r2SCAN ΔSCF on r2SCAN+rVV10 geometries predicts that a surface Al atom (bonded to 4 O, and to O of the adsorbate; 1.6 Å below the adsorbate-free surface's top heavy atom) beside intact adsorbed Hf(OMe)4 on amorphous Al2O3 with 7.2 OH per nm² (coverage 0.90 per nm²) (remark: its lab check passed, but had no case like this; one small patch, and a learned potential made the glass; the surface is metastable, as it has a lower form; partly dissociated, with a bond stretched by over 18%; a bond of the surface opens) has a XPS chemical shift of Al 2p3/2 from the substrate component of 0.40 eV, an Al 2p3/2 CLS in the initial-state approximation, relative to the substrate peak of 0.28 eV and an Al 2p3/2 final-state shift vs. the substrate line of 0.12 eV.